r2SCAN+rVV10 gives one Ag atom on suspended single-layer 1H-MoSe$_{2}$ containing one Mo vacancy (at the relaxed adatom position) a Bader charge of Ag of 0.35 e, a Hirshfeld moment of Ag of 0.26 μB, a net spin moment of 3 μB, a shortest Ag-Se distance of 2.59 Å and a shortest Ag-Mo distance of 3.18 Å.
r2SCAN gives interstitial Ag in Ta2N in P-31m a Bader charge of Ag of -0.81 e, a magnetic moment of Ag of 0.0 μB, a relaxation volume of 17.5 Å³, a shortest Ag-Ta distance of 2.47 Å and a shortest Ag-N distance of 2.59 Å.
rev-vdW-DF2 gives single Ag atom on freestanding pristine monolayer 1H-TaS$_{2}$ (at the relaxed adatom position) a Bader charge of Ag of 0.49 e, a Hirshfeld moment of Ag of 0.00 μB, a net spin moment of 0 μB, a shortest Ag-S distance of 2.54 Å and a shortest Ag-Ta distance of 3.16 Å.
r2SCAN gives Ag_Ir at the (111) intrinsic stacking fault in Ir (iridium) in Fm$\bar{3}$m, cubic a Bader charge of Ag (on the site nearest the fault plane) of 0.20 e, a distance from Ag to its nearest atom (on the site nearest the fault plane) of 2.757 Å, a Bader charge of Ag (far from the fault) of 0.20 e, a distance from Ag to its nearest atom (far from the fault) of 2.755 Å and a relaxation volume (far from the fault) of 2.3 Å³.